Calculated properties

Within LAK on r2SCAN geometries, a Ga atom (bonded to 5 O; to 4 O without the defect; 2.51 Å from the defect) at interstitial H (charge -1; as a hydroxyl; nearest metals Ga at 2.5 Å, Ga at 2.5 Å, Ga at 2.5 Å, Ga at 2.6 Å and In at 2.8 Å) in amorphous In-Ga-O with In:Ga = 1:2 (remark: such values missed their lab check; a learned potential made the glass; metals trap two of the electrons, and in HSE06 such forms are almost never as stable as charge +1; includes a lasting rearrangement of the glass) is found to have a quadrupole coupling C_Q of ⁷¹Ga of 22.1 MHz. A Ga atom (bonded to 4 O; 3.24 Å from the defect) at an O vacancy (charge 0; the missing O was bonded to 1 In, 1 Ga and 1 Zn; nearest metals Zn at 1.6 Å, Ga at 1.6 Å, In at 2.2 Å, Ga at 3.2 Å and Ga at 3.7 Å) in amorphous In-Ga-Zn oxide (In:Ga:Zn = 3:2:1) was studied in HSE06 on r2SCAN geometries (remark: such values missed their lab check; a learned potential made the glass; the sign means little, as η is near 1), where its quadrupole coupling C_Q of ⁷¹Ga equals 20.7 MHz. Within DFT (r2SCAN), a Ga atom (bonded to 4 O; 3.37 Å from the defect) at interstitial H (charge -1; as H on metal; nearest metals Ga at 1.5 Å, Ga at 2.5 Å, Ga at 2.8 Å, Ga at 2.9 Å and Ga at 2.9 Å) in amorphous Ga-Zn-O with Ga:Zn = 5:1 (remark: such values missed their lab check; a learned potential made the glass; usually not the lowest form at this charge; includes a lasting rearrangement of the glass) is found to have a quadrupole coupling C_Q of ⁷¹Ga of 19.9 MHz and a field-gradient asymmetry η of 0.83. A Ga atom (bonded to 4 O; 3.75 Å from the defect) at interstitial H (charge -1; as H on metal; nearest metals Ga at 1.6 Å, Ga at 2.3 Å, Ga at 2.4 Å, Ga at 2.8 Å and Ga at 3.0 Å) in amorphous In-Ga-O with In:Ga = 1:5 was studied in HSE06 on r2SCAN geometries (remark: such values missed their lab check; a learned potential made the glass; usually not the lowest form at this charge), where its quadrupole coupling C_Q of ⁷¹Ga equals -21.8 MHz. Within HSE06 on r2SCAN geometries, a Ga atom (bonded to 4 O; to 5 O without the defect; 2.18 Å from the defect) at an O vacancy (charge +2; the missing O was bonded to 2 Ga and 1 Zn; nearest metals Zn at 1.7 Å, Ga at 2.2 Å, Ga at 2.6 Å, Ga at 3.1 Å and Zn at 3.1 Å) in amorphous Ga-Zn-O with Ga:Zn = 2:1 (remark: such values missed their lab check; a learned potential made the glass; includes a lasting rearrangement of the glass) is found to have a quadrupole coupling C_Q of ⁷¹Ga of 14.7 MHz. Within HSE06 on r2SCAN geometries, a Ga atom (neighbours O at 1.80, 1.84, 1.85 and 1.91 Å; nearest metal In at 3.11 Å; 3.76 Å from the defect) at interstitial H (charge +1; as a hydroxyl; nearest metals Ga at 2.4 Å, Ga at 2.6 Å, In at 2.8 Å, In at 3.1 Å and Zn at 3.3 Å) in reduced-density amorphous InGaZnO$_{4}$ (ρ = 5.24 g cm⁻³) (remark: such values missed their lab check; a learned potential made the glass; includes a lasting rearrangement of the glass) is found to have a quadrupole coupling C_Q of ⁷¹Ga of -15.2 MHz and a field-gradient asymmetry η of 0.78. A Ga atom (with a share of the trapped electrons; neighbours O at 1.85, 1.88 and 1.89 Å; nearest metal Ga at 2.47 Å; 1.59 Å from the defect) at an O vacancy (charge 0; the missing O was bonded to 1 In and 2 Ga; nearest metals Ga at 1.6 Å, Ga at 1.6 Å, In at 2.9 Å, Ga at 3.1 Å and Zn at 3.1 Å) in a-In–Ga–Zn–O with cation ratio In:Ga:Zn = 1:2:1 was studied in DFT (r2SCAN) (remark: such values missed their lab check; a learned potential made the glass), where its quadrupole coupling C_Q of ⁷¹Ga equals -15.2 MHz and its field-gradient asymmetry η equals 0.19. A Ga atom (neighbours O at 1.84, 1.87, 1.92 and 1.97 Å; H at 1.73 Å; nearest metal In at 3.11 Å; 1.73 Å from the defect) at an O vacancy with one H 4.3 Å away (charge -1; as H on metal; the missing O was bonded to 2 In and 1 Ga; the metals nearest to the vacant site are In at 1.8 Å, In at 2.0 Å, In at 2.2 Å, In at 2.3 Å and In at 3.8 Å) in amorphous In-Ga-O with In:Ga = 2:1 was studied in HSE06 on r2SCAN geometries (remark: such values missed their lab check; a learned potential made the glass; it may ionize in a larger cell; metals trap two of the electrons, and in HSE06 such forms are almost never as stable as charge +1), where its quadrupole coupling C_Q of ⁷¹Ga equals -10.4 MHz and its field-gradient asymmetry η equals 0.23.